Simulation summary

When a Ga atom (bonded to 4 O; to 6 O without the defect; 2.57 Å from the defect) at an O vacancy holding one H (charge +1; as H on metal; the missing O was bonded to 1 In, 2 Ga and 1 Zn; nearest metals Ga at 1.9 Å, In at 2.4 Å, Zn at 2.5 Å, Ga at 2.6 Å and Ga at 3.5 Å) in amorphous In-Ga-Zn oxide (In:Ga:Zn = 3:2:1) is calculated with r²SCAN (remark: such values missed their lab check; a learned potential made the glass), the ⁷¹Ga quadrupole coupling constant (C_Q) is -19.9 MHz and the EFG tensor asymmetry is 0.45.
When a Ga atom (neighbours O at 1.81, 1.83 and 1.83 Å; H at 1.62 Å; nearest metal Ga at 2.93 Å; 1.62 Å from the defect) at an O vacancy holding one H (charge +1; as H on metal; the missing O was bonded to 3 Ga; nearest metals Ga at 1.6 Å, Ga at 1.9 Å, Ga at 2.3 Å, Ga at 3.2 Å and Ga at 3.6 Å) in Ga-Zn-O in the amorphous phase (Ga:Zn at. ratio 5:1) is calculated with r²SCAN (remark: such values missed their lab check; a learned potential made the glass; includes a lasting rearrangement of the glass), the ⁷¹Ga quadrupole coupling constant (C_Q) is -15.6 MHz and the EFG tensor asymmetry is 0.82.
We ran HSE06 on r2SCAN geometries on a Ga atom (bonded to 5 O at 1.83 to 2.08 Å) in amorphous Ga-Zn oxide (Ga:Zn = 1:1) (defect-free, quenched sample 8) (remark: such values missed their lab check; a learned potential made the glass) and found that its ⁷¹Ga quadrupole coupling constant (C_Q) is -22.3 MHz.
When a Ga atom (bonded to 4 O and 1 H; to 5 O without the defect; 1.74 Å from the defect) at an O vacancy holding two H (charge 0; as two H on metals; the missing O was bonded to 3 Ga; nearest metals Ga at 1.6 Å, Ga at 2.0 Å, Ga at 2.1 Å, Ga at 3.0 Å and Ga at 3.6 Å) in amorphous Ga₂O₃ is calculated with LAK on r2SCAN geometries (remark: such values missed their lab check; a learned potential made the glass), the ⁷¹Ga quadrupole coupling constant (C_Q) is -8.5 MHz.
When a Ga atom (bonded to 4 O; 2.79 Å from the defect) at interstitial H (charge -1; as a hydroxyl; nearest metals Zn at 2.6 Å, In at 2.7 Å, Ga at 2.8 Å, Zn at 2.8 Å and In at 2.8 Å) in a-InGaZnO (In:Ga:Zn = 5:1:6) is calculated with r²SCAN (remark: such values missed their lab check; a learned potential made the glass; it may ionize in a larger cell; metals trap two of the electrons, and in HSE06 such forms are almost never as stable as charge +1), the ⁷¹Ga quadrupole coupling constant (C_Q) is -5.7 MHz and the EFG tensor asymmetry is 0.80.
We ran LAK on r2SCAN geometries on a Ga atom (bonded to 5 O; 2.86 Å from the defect) at an O vacancy holding one H (charge +1; as H on metal; the missing O was bonded to 3 Ga; nearest metals Ga at 1.9 Å, Ga at 1.9 Å, Ga at 2.6 Å, In at 3.2 Å and Ga at 3.3 Å) in amorphous In-Ga oxide (In:Ga = 1:2) (remark: such values missed their lab check; a learned potential made the glass) and found that its ⁷¹Ga quadrupole coupling constant (C_Q) is 16.1 MHz.
When a Ga atom (bonded to 4 O; 2.83 Å from the defect) at interstitial H (charge -1; as a hydroxyl; nearest metals Ga at 2.4 Å, In at 2.7 Å, In at 2.8 Å, Ga at 2.8 Å and In at 3.0 Å) in In-Ga-O in the amorphous phase (In:Ga at. ratio 2:1) is calculated with HSE06 on r2SCAN geometries (remark: such values missed their lab check; a learned potential made the glass; it may ionize in a larger cell; metals trap two of the electrons, and in HSE06 such forms are almost never as stable as charge +1), the ⁷¹Ga quadrupole coupling constant (C_Q) is 29.8 MHz.
We ran HSE06 on r2SCAN geometries on a Ga atom (bonded to 4 O; 3.42 Å from the defect) at an O vacancy holding one H (charge -1; as H on metal; the missing O was bonded to 1 In, 2 Ga and 1 Zn; nearest metals Ga at 1.7 Å, Zn at 2.1 Å, In at 2.3 Å, Ga at 2.6 Å and Ga at 3.4 Å) in a-InGaZnO (In:Ga:Zn = 1:4:1) (remark: such values missed their lab check; a learned potential made the glass; metals trap two of the electrons, and in HSE06 such forms are almost never as stable as charge +1; includes a lasting rearrangement of the glass) and found that its ⁷¹Ga quadrupole coupling constant (C_Q) is 10.0 MHz.
We ran r²SCAN on a Ga atom (bonded to 4 O; 3.04 Å from the defect) at an O vacancy with one H 2.3 Å away (charge -1; as H on metal; the missing O was bonded to 1 In and 2 Ga; the metals nearest to the vacant site are Ga at 1.7 Å, In at 1.7 Å, Ga at 2.2 Å, Zn at 3.2 Å and In at 3.2 Å) in amorphous In-Ga-Zn oxide (In:Ga:Zn = 2:1:1) (remark: such values missed their lab check; a learned potential made the glass; it may ionize in a larger cell; metals trap two of the electrons, and in HSE06 such forms are almost never as stable as charge +1) and found that its ⁷¹Ga quadrupole coupling constant (C_Q) is 21.9 MHz and its EFG tensor asymmetry is 0.62.
We ran r²SCAN on a Ga atom (bonded to 4 O at 1.80 to 1.90 Å) (the lower in coupling of 2 such) in Ga-Zn-O in the amorphous phase (Ga:Zn at. ratio 2:1) (defect-free, quenched sample 5) (remark: such values missed their lab check; a learned potential made the glass) and found that its ⁷¹Ga quadrupole coupling constant (C_Q) is 20.3 MHz and its EFG tensor asymmetry is 0.32.
When a Ga atom (with a share of the trapped electrons; neighbours O at 1.90, 1.92 and 1.93 Å; nearest metal Zn at 2.49 Å; 1.69 Å from the defect) at an O vacancy (charge 0; the missing O was bonded to 2 Ga and 1 Zn; nearest metals Zn at 1.6 Å, Ga at 1.7 Å, Ga at 2.3 Å, Ga at 2.8 Å and Zn at 3.7 Å) in a-InGaZnO (In:Ga:Zn = 1:2:1) is calculated with HSE06 on r2SCAN geometries (remark: such values missed their lab check; a learned potential made the glass), the ⁷¹Ga quadrupole coupling constant (C_Q) is -24.3 MHz and the EFG tensor asymmetry is 0.51.
We ran HSE06 on r2SCAN geometries on a Ga atom (bonded to 4 O at 1.83 to 1.86 Å) (the lower in coupling of 2 such) in a-InGaZnO (In:Ga:Zn = 2:3:1) (defect-free, quenched sample 5) (remark: such values missed their lab check; a learned potential made the glass) and found that its ⁷¹Ga quadrupole coupling constant (C_Q) is -16.5 MHz.